DFT results

When Ag1 Cs2 Np3 S8 (P1) is calculated with r2SCAN+rVV10, the electron effective mass mn* (density of states) is 5.4 m_0, the Nc at 300 K is 3.2e+20 cm^-3, the energy separation to the next conduction band of the same spin is 0.06 eV, the absolute energy difference between the majority- and minority-spin conduction band edges is 1.02 eV, the valence-band hole effective mass is 1.7 m_0 and the DOS effective mass m*_DOS (holes) is 1.8 m_0.
When Sr3ScP3 (P21/c) is calculated with r2SCAN+rVV10, the electron effective mass mn* (density of states) is 3.3 m_0, the Nc at 300 K is 1.5e+20 cm^-3, the energy difference between the first and second conduction bands is 0.00 eV, the valence-band hole effective mass is 2.9 m_0, the DOS effective mass m*_DOS (holes) is 6.5 m_0 and the 300 K effective density of valence-band states NV is 4.2e+20 cm^-3.
We ran r2SCAN+rVV10 on anti-K2NiF4-type Ca4Sb2O and found that its electron effective mass mn* (density of states) is 0.32 m_0, its Nc at 300 K is 4.6e+18 cm^-3, its energy difference between the first and second conduction bands is 0.52 eV, its valence-band hole effective mass is 0.47 m_0, its DOS effective mass m*_DOS (holes) is 0.88 m_0 and its 300 K effective density of valence-band states NV is 2.1e+19 cm^-3.
When Ba2 H6 O6 Pb1 (R-3) is calculated with r2SCAN+rVV10, the electron effective mass mn* (density of states) is 2.3 m_0, the Nc at 300 K is 8.6e+19 cm^-3, the energy difference between the first and second conduction bands is 1.12 eV, the valence-band hole effective mass is 3.4 m_0, the DOS effective mass m*_DOS (holes) is 5.0 m_0 and the 300 K effective density of valence-band states NV is 2.8e+20 cm^-3.